First-principles data

| compound | space group | system | functional | remark | result |
|---|---|---|---|---|---|
| H(ads) on the Rh (100) facet | - | H at 1.7 at./nm², strongest binding site | rev-vdW-DF2 | - | vibrational frequency of H in the fixed host (lowest of three modes) 289 cm⁻¹; vibrational frequency of H in the fixed host (middle of three modes) 980 cm⁻¹; vibrational frequency of H in the fixed host (highest of three modes) 1291 cm⁻¹ |
| otherwise uncovered germanium (001) surface with 2×1 periodicity | - | reaction SiCl2* → SiCl* + Cl* (decomposition of an adsorbed fragment; the group's Cl moves to a surface Ge atom that is bonded to its site) bridging neighbouring atoms of two dimers in one row (Ge and Ge), 2.56 nm² surface cell | transition-state theory on HSE06-D3(BJ)//r2SCAN+rVV10 | r2SCAN+rVV10 missed its lab check on barriers | log10 of the rate constant of crossing the barrier in s⁻¹ (300 °C) 6.6; log10 of the rate constant of crossing the barrier in s⁻¹ (400 °C) 7.5; log10 of the rate constant of crossing the barrier in s⁻¹ (500 °C) 8.2 |
| NH₂NH* on Ir(111) at an acac precoverage of 1.9 nm⁻² | - | 1.61 nm² cell, acac: acetylacetonate | optB88-vdW//rev-vdW-DF2 | the same calculation in rev-vdW-DF2 missed its lab check on clean surfaces; the clean surface's cell may differ in width | change in adsorption energy from the clean surface (positive if weaker) 0.32 eV |
| gas-phase reaction SiCl(CH3)3 → Si(CH2)(CH3)2 + HCl | - | - | ωB97M(2)//PBE0-D3(BJ) | the same calculation in ωB97M-V missed its lab check on main-group barriers; the saddle lies below the separated products | activation enthalpy at 298 K (one step) 314.1 kJ/mol |
| the gas-phase dissociative ionization e⁻ + Si(OMe)3(OtBu) → Si(OMe)3⁺ + OtBu + 2 e⁻ | - | - | r2SCAN-D4//ωB97X-D3(BJ) | not checked against measurements | thermochemical threshold energy at 0 K 11.29 eV |
| oxygen interstitial in melt-quenched amorphous InGaZnO₄ (270 K/ps) | - | site with a peroxide local minimum at q = 0, O–cation distances 1.91 Å (Zn) and 1.98 Å (Zn) at one end, 1.91 Å (Ga) and 2.16 Å (Zn) at the other, EF = E_VBM + Eg, w.r.t. ½O₂ | HSE06 | a learned potential made the glass; not checked against measurements, and a related check on crystals missed; one site in one model | formation energy (charge 0) 0.60 eV; formation energy (charge -2) -1.49 eV |
| hydrogen-terminated silicon (110) with one Si-H bond per top-layer atom | - | etch step (*Si)(*SiH)2SiF + HF(g) → (*Si)(*SiH)SiF2 + *SiH2 (HF breaking the Si-Si chain bond), 1.25 nm² surface cell | r2SCAN+rVV10 | - | length of the new Si-F bond in the product 1.62 Å; length of the new Si-H bond in the product 1.50 Å |
| gas-phase dissociative electron attachment e⁻ + n-C3F7I → CF2ICF2⁻ (as loosely held pieces) + CF3 | - | parent molecule: heptafluoro-1-iodopropane | ωB97M-V//ωB97X-D3(BJ) | not checked against measurements | thermochemical threshold energy at 0 K 0.75 eV |
| B₄C | Cm, No. 8 | H at the C position, lattice site of multiplicity 2 and Wyckoff letter a, bonded to 4 B, bond lengths averaging 1.56 Å | G0W0 from r2SCAN + r2SCAN relaxation energies | the host's gap may be too narrow; not converged with the cell's size; not checked against measurements | transition level above valence band (+1/0) 0.48 eV; transition level above valence band (0/-1) 1.00 eV |
| amorphous 2:1:1 indium-gallium-zinc oxide | - | O atom (neighbours Ga at 1.87 Å (which has 5 O), In at 2.09 Å (4 O), In at 2.19 Å (5 O); 1.52 Å from the defect) at an O vacancy (charge +2; the missing O was bonded to 2 In, 1 Ga and 1 Zn; nearest metals In at 2.1 Å, Zn at 2.4 Å, Ga at 2.4 Å, In at 2.7 Å and In at 3.5 Å), 1 eV line broadening, absolute energy scale set by the measured peak of ZnO | r2SCAN with half a core hole | not checked against measurements; a learned potential made the glass; the structure isn't a minimum in HSE06 | peak cross-section of the O K-edge absorption (1st of 5 peaks) 1.17 Mb; peak cross-section of the O K-edge absorption (2nd of 5 peaks) 0.77 Mb; peak cross-section of the O K-edge absorption (3rd of 5 peaks) 0.78 Mb; peak cross-section of the O K-edge absorption (4th of 5 peaks) 0.53 Mb; peak cross-section of the O K-edge absorption (5th of 5 peaks) 0.55 Mb |
| gaseous GaH(NH2)2 | - | name: diamidohydridogallium | ωB97X-D3(BJ) | - | Hirshfeld charge on the Ga atom 0.48 e; Hirshfeld charge on the lone H on the central Ga -0.12 e; Hirshfeld charge on each amido ligand -0.18 e |
| the second transition state in the aqueous cleavage of the Si-Si bond of SiH2(OH)-SiH2SiH3 (a cluster model of silicon) by F⁻ | - | 3 further explicit waters, etchant at 1 mol/L, associative path; at this point: Si-Si breaks | ωB97M-V/SMD//B3LYP-D4 | - | Si-Si Wiberg bond order (bond to the leaving group) 0.34; intrinsic atomic orbital charge on the central Si 1.31 e; intrinsic atomic orbital charge on the leaving Si -0.29 e |
| interstitial molecular O₂ in amorphous indium zinc oxide (In:Zn = 1:5) | - | - | DD-PBE0 | a learned potential made the glass; not checked against measurements, and a related check on crystals missed | standard deviation over sites beside voids of the transition level (-1/-2) 0.47 eV |
| gas-phase dissociative electron attachment e⁻ + SiH2(iPr) → SiH(iPr) + H⁻ | - | - | r2SCAN-D4//ωB97X-D3(BJ) | not checked against measurements | thermochemical threshold energy at 0 K 2.38 eV |
| α-Al₂O₃ | R3̄c, No. 167 | pair made of the H interstitial and La at the Al position, charge -1, C1 symmetry, atom: the defect's H, with 2 Al, 3 O and 1 La as neighbours | r2SCAN | - | on-site force constant (stiffest axis, with all other atoms held) 14.0 eV/Å²; on-site force constant (middle axis, with all other atoms held) 7.56 eV/Å²; on-site force constant (softest axis, with all other atoms held) 5.13 eV/Å²; harmonic zero-point energy with H less that with D 81 meV |
| dissociation of surface-bound cyclo[CH(SiH₂)CHCHCHCH] into cyclo[CH(SiH)CHCHCHCH]* and H* on Mo₃Si(110) terminated by Si | - | - | optB88-vdW//rev-vdW-DF2 | the same calculation in rev-vdW-DF2 missed its lab check; the top lies below the separated reactants or products | activation barrier from the adsorbed reactant 0.42 eV |
| adsorbed HI on the Ni-terminated (100) surface of δ-Ni₂Si (axis convention b < a < c) | - | - | detailed balance with unit sticking on optB88-vdW//rev-vdW-DF2 | the same calculation in rev-vdW-DF2 missed its lab check on binding energies | log10 of the desorption rate constant in s⁻¹ (200 °C) 7.0; log10 of the desorption rate constant in s⁻¹ (300 °C) 8.3; log10 of the desorption rate constant in s⁻¹ (400 °C) 9.1 |
| adsorbate-free Mo(110) | - | Cl atom (bonded to 3 Mo of the surface; one of 2 alike) of the adsorbed product of the step TiCl3* → TiCl2* + Cl* (earlier: TiCl4 dissociates at its bond to Cl), areal coverage of 0.89 per square nanometer | r2SCAN+rVV10 | the product may have lower forms | shortest bond length Cl-Mo (to the surface) 2.51 Å; longest bond length Cl-Mo (to the surface) 2.58 Å; height above the adsorbate-free surface's top heavy atom 2.0 Å |
| wurtzite GaN with Be on 12.5% of the cation sites and Ti on 12.5% of the cation sites | - | stress-free, one quasi-random Ga36Be6Ti6N48 cell | HSE06 | not checked against measurements | lattice constant a 3.160 Å; lattice constant c 5.088 Å |
| SiC | P6₃mc, No. 186 | lead occupying the silicon site at a fault with the (4,1) stacking sequence on the (0001) plane, 4H stacking, Zhdanov indices ordered towards the Si face, total charge 0 e | r2SCAN (VASP) | - | relaxation volume (far from the fault) 12.5 Å³ |
| reaction NiF(OH)(g) + e⁻ → Ni(OH)⁺(g) + F⁻(g) + e⁻ | - | - | ωB97M-V//ωB97X-D3(BJ) | not checked against measurements | thermochemical threshold energy at 0 K 10.11 eV |
| Si₀.₅Ge₀.₅(100)-(2×1) surface, each dimer atom capped by one F | - | etch step (*Si)GeF3 + *Si-F → *Si + *Si + GeF4(g) (GeF4 leaving, with a neighbour's F; once the site has reacted with 2 F2), site with one Ge atom initially bonded to three F (1.70, 1.74, 1.75 Å) and one Si (2.38 Å), 1.22 nm² surface cell | r2SCAN+rVV10 | one random arrangement of the alloy; other bonds change too | zero-point correction to the reaction energy (to the separated products) -0.06 eV |
| gas-phase reaction Cr(CO)5(thf) → Cr(CO)4(thf) + CO | - | thf: tetrahydrofuran | a collision-limit estimate on ωB97M-V//PBE0-D3(BJ) | not checked against measurements | log10 of an upper bound on the high-pressure rate constant in s⁻¹ (200 °C) 4.4; log10 of an upper bound on the high-pressure rate constant in s⁻¹ (300 °C) 6.8; log10 of an upper bound on the high-pressure rate constant in s⁻¹ (400 °C) 8.5 |
| clean NiAl(110) surface | - | reaction MoO2Cl2 → MoOCl2* + O*, 0.92 nm² supercell | r2SCAN+rVV10 | other bonds change too | Bader charge of the reacting Ni atom at the transition state -2.00 e; Bader charge of the reacting Al atom at the transition state 1.99 e; Bader charge of the reacting Mo atom at the transition state 1.61 e; Bader charge of the reacting O atom at the transition state -1.57 e |